Computed values

With r2SCAN+rVV10, we obtain for C$_{7}$H$_{9}$N$_{3}$O$_{4}$ (P$\bar{1}$) an electrons per atom (filled shells, N 2p) of 3.4 and a band centre from the valence band top (filled shells, N 2p) of -5.78 eV.

Calculations on PtAu$_{8}$Zn$_{2}$ (C2/m) with r²SCAN yield an electrons per atom (filled shells, Pt 5d) of 9.3, a band centre from the Fermi level (filled shells, Pt 5d) of -2.45 eV, an electrons per atom (filled shells, Au 5d) of 9.8, a band centre from the Fermi level (filled shells, Au 5d) of -4.60 eV, an electrons per atom (filled shells, Zn 3d) of 10 and a band centre from the Fermi level (filled shells, Zn 3d) of -7.80 eV.

With r²SCAN, we obtain for CuPdSe2 (Pmna) an electrons per atom (filled shells, Cu 3d) of 9.6, a band centre from the Fermi level (filled shells, Cu 3d) of -2.82 eV, an electrons per atom (filled shells, Pd 4d) of 9.0, a band centre from the Fermi level (filled shells, Pd 4d) of -2.72 eV, an electrons per atom (filled shells, Se 4p) of 4.5 and a band centre from the Fermi level (filled shells, Se 4p) of -3.65 eV.

Calculations on TlCaHgBr$_{5}$ (C2/c) with r2SCAN+rVV10 yield an electrons per atom (filled shells, Tl 6s) of 2.0, a band centre from the valence band top (filled shells, Tl 6s) of -3.11 eV, an electrons per atom (filled shells, Tl 6p) of 0.8, an electrons per atom (filled shells, Hg 5d) of 10, a band centre from the valence band top (filled shells, Hg 5d) of -5.57 eV and an electrons per atom (filled shells, Br 4p) of 5.6.

With r2SCAN+rVV10, we obtain for Rb$_{5}$AuSb$_{2}$ (R$\bar{3}$m) an electrons per atom (filled shells, Rb 4p) of 6.0, a band centre from the valence band top (filled shells, Rb 4p) of -12.38 eV, an electrons per atom (filled shells, Au 5d) of 9.8, a band centre from the valence band top (filled shells, Au 5d) of -3.73 eV, an electrons per atom (filled shells, Sb 5s) of 1.8 and a band centre from the valence band top (filled shells, Sb 5s) of -8.09 eV.

Calculations on MnIr2Ga4 (R-3m) with r²SCAN yield an electrons per atom (filled shells, Ga 4p) of 2.2 and a band centre from the Fermi level (filled shells, Ga 4p) of -4.34 eV.

With r²SCAN, we obtain for Ag$_{2}$Cr$_{2}$TiS$_{6}$ (P$\bar{3}$1m) an electrons per atom (filled shells, S 3p) of 4.7 and a band centre from the valence band top (filled shells, S 3p) of -3.31 eV.

Calculations on Ti3MnRh2Ga3 (P-62m) with r²SCAN yield an electrons per atom (filled shells, Ti 3d) of 2.9, a band centre from the Fermi level (filled shells, Ti 3d) of -2.12 eV, an electrons per atom (filled shells, Mn 3d) of 6.0, a band centre from the Fermi level (filled shells, Mn 3d) of -1.76 eV, an electrons per atom (filled shells, Rh 4d) of 8.3 and a band centre from the Fermi level (filled shells, Rh 4d) of -3.05 eV.

Calculations on TaMnGaC (P6$_{3}$mc) with r²SCAN yield an electrons per atom (filled shells, Ta 5d) of 4.0, a band centre from the Fermi level (filled shells, Ta 5d) of -3.71 eV, an electrons per atom (filled shells, Mn 3d) of 5.5, a band centre from the Fermi level (filled shells, Mn 3d) of -3.09 eV, an electrons per atom (filled shells, Ga 4s) of 1.2 and a band centre from the Fermi level (filled shells, Ga 4s) of -6.75 eV.

Calculations on Re$_{3}$Te$_{8}$Cl$_{3}$ (P2$_{1}$2$_{1}$2) with r2SCAN+rVV10 yield an electrons per atom (filled shells, Re 5d) of 6.0, a band centre from the valence band top (filled shells, Re 5d) of -2.85 eV, an electrons per atom (filled shells, Te 5s) of 1.9, a band centre from the valence band top (filled shells, Te 5s) of -11.10 eV, an electrons per atom (filled shells, Te 5p) of 3.9 and a band centre from the valence band top (filled shells, Te 5p) of -2.99 eV.

Calculations on Ir$_{2}$Zn (C2/m) with r²SCAN yield an electrons per atom (filled shells, Ir 5d) of 8.1, a band centre from the Fermi level (filled shells, Ir 5d) of -3.54 eV, an electrons per atom (filled shells, Zn 3d) of 10 and a band centre from the Fermi level (filled shells, Zn 3d) of -7.46 eV.

Calculations on RbCr$_{3}$F$_{9}$ (P6/mmm) with r2SCAN+U yield an electrons per atom (filled shells, Rb 4p) of 6.0, a band centre from the Fermi level (filled shells, Rb 4p) of -12.47 eV, an electrons per atom (filled shells, Cr 3d) of 3.9, a band centre from the Fermi level (filled shells, Cr 3d) of -4.35 eV, an electrons per atom (filled shells, F 2p) of 5.6 and a band centre from the Fermi level (filled shells, F 2p) of -7.01 eV.

With r2SCAN+U, we obtain for Tl2BaWF8 (P-1) an electrons per atom (filled shells, Tl 6s) of 1.9, a band centre from the valence band top (filled shells, Tl 6s) of -3.34 eV, an electrons per atom (filled shells, Tl 6p) of 0.4, a band centre from the valence band top (filled shells, Tl 6p) of -4.32 eV, an electrons per atom (filled shells, Ba 5p) of 5.9 and a band centre from the valence band top (filled shells, Ba 5p) of -11.43 eV.

With r²SCAN, we obtain for TaMoCo (Ima2) an electrons per atom (filled shells, Ta 5d) of 4.0, a band centre from the Fermi level (filled shells, Ta 5d) of -2.48 eV, an electrons per atom (filled shells, Mo 4d) of 5.3, a band centre from the Fermi level (filled shells, Mo 4d) of -2.41 eV, an electrons per atom (filled shells, Co 3d) of 7.8 and a band centre from the Fermi level (filled shells, Co 3d) of -2.34 eV.

With r²SCAN, we obtain for RhSnRuO$_{6}$ (P4$_{2}$nm) an electrons per atom (filled shells, Ru 4d) of 5.8, a band centre from the Fermi level (filled shells, Ru 4d) of -3.50 eV, an electrons per atom (filled shells, O 2p) of 4.9 and a band centre from the Fermi level (filled shells, O 2p) of -4.26 eV.

With r2SCAN+U, we obtain for CaMnF$_{4}$ (C2/c) an electrons per atom (filled shells, Mn 3d) of 5.1, a band centre from the valence band top (filled shells, Mn 3d) of -1.71 eV, an electrons per atom (filled shells, F 2p) of 5.8 and a band centre from the valence band top (filled shells, F 2p) of -4.02 eV.

Calculations on YbPdAl$_{2}$ (Cmcm) with r²SCAN yield an electrons per atom (filled shells, Yb 5d) of 1.9, a band centre from the Fermi level (filled shells, Yb 5d) of -3.25 eV, an electrons per atom (filled shells, Yb 4f) of 13.7, a band centre from the Fermi level (filled shells, Yb 4f) of -0.28 eV, an electrons per atom (filled shells, Pd 4d) of 9.3 and a band centre from the Fermi level (filled shells, Pd 4d) of -4.03 eV.

With r²SCAN, we obtain for BaSnGe (P6$_{3}$/mmc) an electrons per atom (filled shells, Ge 4s) of 1.6, a band centre from the Fermi level (filled shells, Ge 4s) of -8.76 eV, an electrons per atom (filled shells, Ge 4p) of 3.2 and a band centre from the Fermi level (filled shells, Ge 4p) of -3.04 eV.

With r²SCAN, we obtain for SrPdVO$_{5}$ (P$\bar{1}$) an electrons per atom (filled shells, Pd 4d) of 8.2, a band centre from the valence band top (filled shells, Pd 4d) of -2.81 eV, an electrons per atom (filled shells, V 3d) of 3.0, a band centre from the valence band top (filled shells, V 3d) of -4.15 eV, an electrons per atom (filled shells, O 2p) of 4.9 and a band centre from the valence band top (filled shells, O 2p) of -3.26 eV.

With r2SCAN+U, we obtain for Ba$_{2}$UCmO$_{6}$ (Fm$\bar{3}$m) an electrons per atom (filled shells, Ba 5p) of 5.9, a band centre from the valence band top (filled shells, Ba 5p) of -13.08 eV, an electrons per atom (filled shells, U 6d) of 1.7, a band centre from the valence band top (filled shells, U 6d) of -4.16 eV, an electrons per atom (filled shells, U 5f) of 2.6 and a band centre from the valence band top (filled shells, U 5f) of -1.64 eV.

With r²SCAN, we obtain for Hf$_{2}$Pd$_{9}$Ga (P4/mmm) an electrons per atom (filled shells, Hf 5d) of 2.7, a band centre from the Fermi level (filled shells, Hf 5d) of -3.20 eV, an electrons per atom (filled shells, Pd 4d) of 9.3, a band centre from the Fermi level (filled shells, Pd 4d) of -3.00 eV, an electrons per atom (filled shells, Ga 4s) of 1.3 and a band centre from the Fermi level (filled shells, Ga 4s) of -6.15 eV.

With r²SCAN, we obtain for Sc$_{2}$Au$_{3}$Zn$_{5}$ (Cmc2$_{1}$) an electrons per atom (filled shells, Sc 3d) of 2.1, a band centre from the Fermi level (filled shells, Sc 3d) of -2.03 eV, an electrons per atom (filled shells, Au 5d) of 9.7, a band centre from the Fermi level (filled shells, Au 5d) of -5.28 eV, an electrons per atom (filled shells, Zn 3d) of 10 and a band centre from the Fermi level (filled shells, Zn 3d) of -7.58 eV.

With r²SCAN, we obtain for Sr$_{5}$Al$_{3}$F$_{19}$ (I4/m) an electrons per atom (filled shells, Al 3p) of 0.5, a band centre from the valence band top (filled shells, Al 3p) of -3.07 eV, an electrons per atom (filled shells, F 2p) of 5.7 and a band centre from the valence band top (filled shells, F 2p) of -1.62 eV.

With r2SCAN+rVV10, we obtain for ordered W$_{0.25}$Mo$_{0.75}$Se$_{2}$ (P$\bar{6}$m2) an electrons per atom (filled shells, W 5d) of 5.0, a band centre from the valence band top (filled shells, W 5d) of -3.14 eV, an electrons per atom (filled shells, Mo 4d) of 5.2, a band centre from the valence band top (filled shells, Mo 4d) of -3.04 eV, an electrons per atom (filled shells, Se 4p) of 4.2 and a band centre from the valence band top (filled shells, Se 4p) of -3.60 eV.